| compound | space group | system | theory | remark | result |
|---|---|---|---|---|---|
| ThMn2AlGe | I4mm | (112) surface | r2SCAN | - | surface energy 1.38 J/m2 |
| triclinic Ag5Bi3Sr | P1 | - | r2SCAN | - | formation energy -0.20 eV/atom |
| NbGe6 | Cmcm | - | r2SCAN | - | calculated band gap 0.00 eV |
| Fe2GeO4 | Fd-3m | start: HSE06 | spin-polarised G₀W₀@HSE06 (with r2SCAN+U's spin-orbit coupling added) | - | band gap by G0W0 from HSE06 with spin-orbit coupling 2.55 eV; splitting of the conduction edge between the spins by G0W0 from HSE06 with spin-orbit coupling 0.00 eV; margin from the conduction edge up to the lowest empty d level by G0W0 from HSE06 with spin-orbit coupling 1.33 eV |
| orthorhombic GeNbO6Sc | Pna21 | - | r2SCAN | - | calculated band gap 3.92 eV |
| triclinic AlInNbSe5 | P1 | - | r2SCAN+rVV10 | the magnetic order is undecided | magnetic moment 0.11 μB/atom |
| tetragonal Ge5Mn3Ni24 | P4/mmm | - | r2SCAN | the magnetic order is undecided | magnetic moment 0.55 μB/atom |
| orthorhombic Lu2O4Sn | Immm | - | r2SCAN+rVV10 | - | formation energy -3.02 eV/atom |
| monoclinic Au2IrSe6W | P21/m | - | r2SCAN+rVV10 | - | density 9.44 g/cm³; energy above competing phases 114 meV/atom; cohesive energy 4.23 eV/atom; states at Fermi level 0.17 per eV per atom |
| monoclinic Ge2N4Zr | P21/m | - | r2SCAN | - | density 5.36 g/cm³; energy above competing phases 64 meV/atom; cohesive energy 5.31 eV/atom |
| (0001)-oriented rhombohedral Fe9Ga4Sc2Si2 surface | R-3m | - | r2SCAN | - | surface energy 1.85 J/m2 |
| Ag2MnSe3S | Pc | - | r2SCAN+rVV10 | - | largest atomic moment 4.15 μB; magnetisation 0.00 T; size of the spin polarisation at Fermi level 0.00 %; lead of parallel spins over the best other order -153 meV per magnetic atom |
| tetragonal Ni4Pd13Sn3 | P4/mmm | - | r2SCAN | - | formation energy -0.27 eV/atom |
| tetragonal F4HgMn | I41md | - | r2SCAN | - | largest atomic moment 4.20 μB; magnetisation 0.00 T; lead of parallel spins over the best other order -20 meV per magnetic atom |
| (110)-oriented tetragonal Rh3V5 surface | P-4m2 | - | r2SCAN | - | work function 4.16 eV |
| FeCo4Ga | C2/m | - | r2SCAN | - | magnetic moment 1.64 μB/atom |